crystal, space group, functional, result, experiment
Cs2Lu6In9, Cmmm, DFT (PBE), density 7.05 g/cc; signed distance to the hull of all other phases (positive above) 91 meV/atom; E_coh per atom 3.02 eV per atom; total density of states (TDOS) at E_F 0.59 per eV per atom, -
monoclinic MgScAlO4, P2/m, DFT (PBE), density 3.45 g/cc; signed distance to the hull of all other phases (positive above) 31 meV/atom; E_coh per atom 6.17 eV per atom, -
tetragonal LaCoSi, P4/nmm, DFT (PBEsol), density 6.55 g/cc; total density of states (TDOS) at E_F 0.44 per eV per atom, -
Pb4ZnF10, I4/mmm, DFT (r2SCAN), density 7.94 g/cc; signed distance to the hull of all other phases (positive above) 21 meV/atom; E_coh per atom 3.98 eV per atom, -
CsTeF5, Pnma, DFT (r2SCAN), density 4.45 g/cc; signed distance to the hull of all other phases (positive above) 26 meV/atom; E_coh per atom 3.61 eV per atom, "density = 4.12 g/cm³ (orthorhombic, single crystal, measured density)"
4H-Ge, -, r2SCAN+rVV10, density 5.34 g/cc; signed distance to the hull of all other phases (positive above) 8 meV/atom; E_coh per atom 4.05 eV per atom, "Ge (Fd-3m): cohesive energy = 376.6 kJ/mol, or 3.903 eV per atom (enthalpy of atomization); Ge (fcc, Fd-3m): density = 5.32 g/cm³ (293 K)"
orthorhombic CuNb3PS4, Pmm2, DFT (r2SCAN), density 5.22 g/cc; E_coh per atom 5.38 eV per atom; total density of states (TDOS) at E_F 0.29 per eV per atom, -
NaMgSbO4, Pc, DFT (r2SCAN), density 4.19 g/cc; signed distance to the hull of all other phases (positive above) 62 meV/atom; E_coh per atom 4.45 eV per atom, -